First-principles data

crystal	space group	method	result
Ta3S4	P63/m	r²SCAN	1D u_rms(Ta) at 0 K 0.029 Å; 1D u_rms(S) at 0 K 0.044 Å
Ir4 O24 Sr11	#88	r²SCAN	1D u_rms(Sr) at 0 K 0.042 Å; 1D u_rms(Ir) at 0 K 0.028 Å; 1D u_rms(O) at 0 K 0.061 Å
phase Egg (AlSiO3(OH))	-	r²SCAN	1D u_rms(Al) at 0 K 0.041 Å; 1D u_rms(H) at 0 K 0.115 Å; 1D u_rms(Si) at 0 K 0.039 Å; 1D u_rms(O) at 0 K 0.048 Å
Cr1 O8 V3 Zn2	#148	r2SCAN+U	1D u_rms(Zn) at 0 K 0.040 Å; 1D u_rms(Cr) at 0 K 0.036 Å; 1D u_rms(V) at 0 K 0.038 Å; 1D u_rms(O) at 0 K 0.051 Å